First-principles data

formula; space group; functional; result
Pb3Bi2Te2S4; R-3m, No. 166; r2SCAN+rVV10; "volumetric mass density 7.46 g/cm³; cohesive energy (E_coh) 3.40 eV/atom"
Tm3N2; P-3m1; r2SCAN+D4; "volumetric mass density 10.51 g/cm³; energy relative to the most stable decomposition products 48 meV atom⁻¹; electronic DOS g(E_F) 0.28 per eV per atom"
NaZnAs; P4/nmm, No. 129; DFT-r2SCAN; "volumetric mass density 4.50 g/cm³; energy relative to the most stable decomposition products -96 meV atom⁻¹; cohesive energy (E_coh) 2.35 eV/atom"
Zr16CrAs15; Im-3m, No. 229; DFT-r2SCAN; "volumetric mass density 6.71 g/cm³; energy relative to the most stable decomposition products 123 meV atom⁻¹; cohesive energy (E_coh) 5.45 eV/atom; electronic DOS g(E_F) 0.48 per eV per atom"
BaHoAgTe3; Cmcm, No. 63; DFT-r2SCAN; "volumetric mass density 6.75 g/cm³; energy relative to the most stable decomposition products -24 meV atom⁻¹"
Hf2MoO6; P-1; r2SCAN+U; "volumetric mass density 9.06 g/cm³; energy relative to the most stable decomposition products 76 meV atom⁻¹"
Pr2HoSi2; P4/mbm, No. 127; DFT-r2SCAN; "volumetric mass density 6.44 g/cm³; energy relative to the most stable decomposition products -15 meV atom⁻¹; electronic DOS g(E_F) 0.69 per eV per atom"
Sr2Al6O11; Pnnm, No. 58; DFT-r2SCAN; "volumetric mass density 3.79 g/cm³; energy relative to the most stable decomposition products -3 meV atom⁻¹; cohesive energy (E_coh) 6.30 eV/atom"
SrMnN2; P21/c, No. 14; DFT-r2SCAN; "volumetric mass density 4.91 g/cm³; energy relative to the most stable decomposition products 31 meV atom⁻¹; cohesive energy (E_coh) 4.46 eV/atom"
Gd2WO6; P212121, No. 19; DFT-r2SCAN; "volumetric mass density 8.15 g/cm³; energy relative to the most stable decomposition products 8 meV atom⁻¹; cohesive energy (E_coh) 6.91 eV/atom"
YPtSi; Pnma, No. 62; DFT-r2SCAN; "volumetric mass density 9.28 g/cm³; energy relative to the most stable decomposition products 8 meV atom⁻¹; cohesive energy (E_coh) 6.11 eV/atom; electronic DOS g(E_F) 0.41 per eV per atom"
Sr2IrAl; R3m, No. 160; DFT-r2SCAN; "volumetric mass density 4.93 g/cm³; energy relative to the most stable decomposition products 25 meV atom⁻¹; cohesive energy (E_coh) 4.07 eV/atom; electronic DOS g(E_F) 0.61 per eV per atom"